Computed values

η-Fe$_{2}$C / r²SCAN / average QTAIM charge of Fe 0.63 e / average QTAIM charge of C -1.27 e
Li$_{5}$Zn$_{2}$Al$_{2}$ [P$\bar{3}$m1] / r²SCAN / average QTAIM charge of Li 0.84 e / average QTAIM charge of Zn -1.68 e / average QTAIM charge of Al -0.41 e
Sc$_{2}$FeSi$_{2}$ [C2/m] / r²SCAN / average QTAIM charge of Sc 1.52 e / average QTAIM charge of Fe -0.59 e / average QTAIM charge of Si -1.23 e
MgZn2Ga [P4/mmm] / r²SCAN / average QTAIM charge of Mg 1.59 e / average QTAIM charge of Zn -0.45 e / average QTAIM charge of Ga -0.69 e
SrSnSiS$_{4}$ [P2$_{1}$/m] / r²SCAN / average QTAIM charge of Sr 1.58 e / average QTAIM charge of Sn 1.18 e / average QTAIM charge of Si 2.70 e / average QTAIM charge of S -1.36 e
Sc2Ru2Ga [Immm] / r²SCAN / average QTAIM charge of Sc 1.54 e / average QTAIM charge of Ru -1.46 e / average QTAIM charge of Ga -0.16 e
Tl$_{2}$In$_{3}$At$_{5}$ [C2/m] / r²SCAN+rVV10 / average QTAIM charge of Tl 0.51 e / average QTAIM charge of In 0.55 e / average QTAIM charge of At -0.54 e
Ta$_{3}$InB$_{2}$ [P6$_{3}$/mmc] / r²SCAN / average QTAIM charge of Ta 1.34 e / average QTAIM charge of In -0.54 e / average QTAIM charge of B -1.74 e
GdNiAl2 [Cmcm] / r²SCAN / average QTAIM charge of Gd 1.40 e / average QTAIM charge of Ni -3.03 e / average QTAIM charge of Al 0.82 e
Pu3NaRb4O8 [C2/m] / r²SCAN+U / average QTAIM charge of Rb 0.81 e / average QTAIM charge of Na 0.87 e / average QTAIM charge of Pu 2.23 e / average QTAIM charge of O -1.35 e
Dy$_{2}$Rh$_{3}$Si$_{5}$ [Ibam] / r²SCAN / average QTAIM charge of Dy 1.65 e / average QTAIM charge of Rh -1.36 e / average QTAIM charge of Si 0.16 e
Sr3SbP [Pnma] / r²SCAN+rVV10 / average QTAIM charge of Sr 1.40 e / average QTAIM charge of Sb -2.09 e / average QTAIM charge of P -2.11 e